DFT results

When SrVN2 (P21/c) is calculated with r2SCAN, the electron m* at 12° relative to the c axis is 0.99 mₑ, the electron m* (∥ b) is 2.1 mₑ and the m_e* (12° from a*) is 2.2 mₑ.
We ran HSE06 on Cs3Pm2TmTe6 (C2/m) (remark: 4f levels left out) and found that its calculated E_gap is 1.88 eV.